Calculated properties

Calculations on amorphous Ta83Ba17 oxide with r²SCAN (remark: a learned potential made the glass) yield an ε_s of 17.759.